DFT results

Within HSE06, a neutral C antisite on the Ge site (site 4 of 4) in ordered Sn0.5Ge3.5C (space group I-4m2) (50-atom supercell, referenced to the pure elements) (remark: doubtful: it includes the strain energy of another functional's geometry) is found to have a defect formation energy of 0.19 eV.

Within PET-OMat-S (machine-learned potential), a neutral Te monovacancy in RbTe (space group Pbam) (32-atom supercell, Te-rich conditions) is found to have a defect formation energy of 0.77 eV.

A neutral Ti-on-Pd antisite (site 1 of 4) in Mg2TiPd9 (space group P4/mmm) (48-atom cell, from the pure elements) was studied in TM (remark: doubtful: it includes the strain energy of another functional's geometry), where its defect formation energy equals -0.58 eV.

A neutral La monovacancy in La2Au3Zn6 (space group P31m) (33-atom supercell, referenced to the pure elements) was studied in r2SCAN, where its defect formation energy equals 3.36 eV.

A neutral Ir monovacancy in IrAsTe (space group Pmn2_1) (24-atom supercell, referenced to the pure elements) was studied in HSE06 (remark: doubtful: it includes the strain energy of another functional's geometry), where its defect formation energy equals 4.23 eV.

A neutral O monovacancy (2-fold site) in CsVS2O8 (space group P-3) (36-atom supercell, referenced to the pure elements) was studied in HSE06 (remark: doubtful: it includes the strain energy of another functional's geometry), where its defect formation energy equals 3.10 eV.

A neutral Hf monovacancy (site 4 of 4) in Hf4SnS7Se3 (space group P3m1) (45-atom supercell, referenced to the pure elements) was studied in r2SCAN (remark: doubtful: it includes the strain energy of another functional's geometry), where its defect formation energy equals 8.30 eV.

A neutral Mo vacancy in TiMo2Ge6 (space group C222) (36-atom cell, from the pure elements) was studied in r²SCAN+SOC (remark: doubtful: it includes the strain energy of another functional's geometry), where its defect formation energy equals 1.83 eV.

A neutral Ir monovacancy in Ir4Ni5 (space group I4/mmm) (27-atom supercell, Ni-rich conditions) was studied in AM05 (remark: doubtful: it includes the strain energy of another functional's geometry), where its defect formation energy equals 2.44 eV.

Within AM05, a neutral Al monovacancy (next to 6 Al, 4 Ni and 4 Pt) in Pt3Ni2CuAl6 (space group Cmmm) (24-atom supercell, referenced to the pure elements) (remark: doubtful: it includes the strain energy of another functional's geometry) is found to have a defect formation energy of 2.28 eV.

Within PBEsol, a neutral Ni monovacancy (10-fold site) in YFe4Ni8 (space group C2/m) (26-atom supercell, referenced to the pure elements) (remark: doubtful: it relaxed to a cell whose proportions differ from the given one's by over 8%) is found to have a defect formation energy of 1.60 eV.

Within MACE-MPA-0+D3(BJ) (machine-learned potential), a neutral S antisite on the Ni site (site 2 of 2) in Rb2Ni3S4 (space group Fmmm) (36-atom supercell, referenced to the pure elements) is found to have a defect formation energy of 1.51 eV.

A neutral In monovacancy in Sc6ZnIn (space group P4/mmm) (32-atom supercell, referenced to the pure elements) was studied in MACE-MPA-0 (machine-learned potential), where its defect formation energy equals 3.19 eV.

A neutral Ag antisite on the Hf site (site 1 of 2) in Hf3Pd12Ag (space group P4/mmm) (32-atom supercell, referenced to the pure elements) was studied in PBEsol, where its defect formation energy equals 3.77 eV.

Within PBEsol, a neutral S-on-Rh antisite in PdRh2S4 (space group I41/amd) (28-atom cell, from the pure elements) is found to have a defect formation energy of 1.80 eV.

A neutral Ca monovacancy in CaCuAl (space group I4/mmm) (30-atom supercell, referenced to the pure elements) was studied in LDA (remark: doubtful: it includes the strain energy of another functional's geometry), where its defect formation energy equals 2.91 eV.

Within PET-OMat-S (machine-learned potential), a neutral He interstitial in Y2SSe2 (space group Cmcm) (30-atom cell, from the pure elements) is found to have a defect formation energy of 0.47 eV.

A neutral Te monovacancy (site 1 of 2) in a sheet of Ta2Te2Se (30-atom supercell, referenced to the pure elements) was studied in r2SCAN, where its defect formation energy equals 2.60 eV.

Within PET-OMAD-S (machine-learned potential), a neutral Ga monovacancy (4-fold site) in Ga2B5P6Sb (space group R3m) (42-atom supercell, referenced to the pure elements) is found to have a defect formation energy of 1.65 eV.

Within r2SCAN, a neutral Pd monovacancy in CePdSb2 (space group P4/nmm) (32-atom supercell, referenced to the pure elements) is found to have a defect formation energy of 0.85 eV.

Within PET-OMAD-S (machine-learned potential), a neutral Sc interstitial in ScZr4Se8 (space group R-3m) (26-atom cell, from the pure elements) is found to have a defect formation energy of -2.05 eV.

Within MACE-MPA-0 (machine-learned potential), a neutral Ba monovacancy in double perovskite Ba2LiOsO6 (40-atom supercell, referenced to the pure elements) is found to have a defect formation energy of 6.21 eV.

A neutral H interstitial in MnPdP (space group P-62m) (27-atom cell, from the pure elements) was studied in PBEsol, where its defect formation energy equals 0.52 eV.

Within MACE-MPA-0 (machine-learned potential), a neutral Pt monovacancy in Ba4PtPd2 (space group I-42d) (28-atom supercell, referenced to the pure elements) is found to have a defect formation energy of 1.41 eV.